Computed values

We ran DFT (PBEsol) on Ta2Zn2C (R-3m) and found that its formation energy is -0.25 eV per atom.
We ran PET-OMat-S (machine-learned potential) on URhSn5 (P4/mmm) and found that its formation energy is -0.19 eV per atom.
We ran DFT (PBEsol) on Co3AgRu3 (I4mm) and found that its formation energy is 0.26 eV per atom.
When CuAl2O4 (P-42m) is calculated with MS-PBEl, the formation energy is -2.08 eV per atom. In experiments on CuAl2O4 (Fd-3m), the formation enthalpy is -1823 kJ/mol (298 K).
When KAuC2N2 (R-3m) is calculated with MS2 (remark: doubtful: it includes the strain energy of another functional's geometry), the formation energy is 0.02 eV per atom.
When C6H7NS3 (P21/m, No. 11) is calculated with r2SCAN+D3(BJ), the formation energy is -0.04 eV per atom.
When TeY (P-6m2, No. 187) is calculated with OFR2, the formation energy is -1.43 eV per atom.
When GePd2S6 (C2/m, No. 12) is calculated with SevenNet-0 (machine-learned potential) (remark: doubtful: it includes the strain energy of another functional's geometry), the formation energy is -0.16 eV per atom.
When LiAlSe2 (Aem2) is calculated with SCAN, the formation energy is -1.20 eV per atom.
We ran MACE-MPA-0 (machine-learned potential) on CoGa10La2 (I4/mmm, No. 139) and found that its formation energy is -0.48 eV per atom.
We ran DFT (PBEsol) on Co2HfPd2Zn2Zr (P-4m2, No. 115) and found that its formation energy is -0.43 eV per atom.
When CrNi6Pb (P4/mmm, No. 123) is calculated with DFT (LDA) (remark: doubtful: it includes the strain energy of another functional's geometry), the formation energy is 0.06 eV per atom.
We ran DFT (LDA) on Al3Ge2Mn3Si (Aem2, No. 39) (remark: doubtful: it includes the strain energy of another functional's geometry) and found that its formation energy is -0.31 eV per atom.
When HfTi3SiC2 (Cmcm) is calculated with MACE-MPA-0 (machine-learned potential), the formation energy is -0.81 eV per atom.
We ran DFT (PBEsol) on As3GaIn7Sb5 (P3m1, No. 156) and found that its formation energy is -0.07 eV per atom.
When AlIn3O8Zn2 (R-3m, No. 166) is calculated with SevenNet-l3i5+D3(BJ) (machine-learned potential), the formation energy is -1.81 eV per atom.
When PuS (Pm-3m, No. 221) is calculated with DFT (PBEsol), the formation energy is -1.68 eV per atom. As measured, PuS (Fm-3m) has a formation enthalpy of -105 kcal/mol (298 K).
When Co2CrNPd (P4/mmm, No. 123) is calculated with DFT (PBEsol), the formation energy is -0.14 eV per atom.
We ran r2SCAN+rVV10 on Au5Mg2P2 (P4/mmm, No. 123) and found that its formation energy is -0.13 eV per atom.
When CdMg2S2Se (R3m, No. 160) is calculated with PET-OMAD-S (machine-learned potential), the formation energy is -1.11 eV per atom.
When SnBiSe2 (P21/m) is calculated with hybrid DFT (HSE06) (remark: doubtful: it includes the strain energy of another functional's geometry), the formation energy is -0.25 eV per atom.
We ran DFT (r2SCAN) on AgCu (P21/m) and found that its formation energy is 0.10 eV per atom.
We ran PET-OMat-S (machine-learned potential) on AsGa3PSb (P3m1, No. 156) and found that its formation energy is -0.24 eV per atom.
When Ru2Te (P63/mmc, No. 194) is calculated with SevenNet-l3i5 (machine-learned potential), the formation energy is 0.23 eV per atom.
When NbS2 (R-3m, No. 166) is calculated with r2SCAN-L (remark: doubtful: it includes the strain energy of another functional's geometry), the formation energy is -1.16 eV per atom. Experiment gives NbS2 (phase not stated) a formation enthalpy of -356 kJ/mol (298.15 K).
When Al3As5In4P2 (R3m, No. 160) is calculated with DFT (PBEsol), the formation energy is -0.29 eV per atom.
We ran hybrid DFT (HSE06) on Nb7Ni (Im-3m) and found that its formation energy is 0.02 eV per atom.
When C6N4 (P-43m, No. 215) is calculated with MACE-MPA-0+D3(BJ) (machine-learned potential) (remark: doubtful), the formation energy is 0.25 eV per atom.
When Hf2TaTiO8 (C222) is calculated with optPBE-vdW, the formation energy is -3.42 eV per atom.
When Ag4BaCaGe2S8 (P222, No. 16) is calculated with vdW-DF2 (remark: doubtful: it includes the strain energy of another functional's geometry), the formation energy is -0.86 eV per atom.
When Ge2Ir3Si2Zr (Pm, No. 6) is calculated with DFT (LDA) (remark: doubtful: it includes the strain energy of another functional's geometry), the formation energy is -0.41 eV per atom.
When Cd3Mg3TeS3Se2 (Cm) is calculated with DFT (PBEsol), the formation energy is -0.88 eV per atom.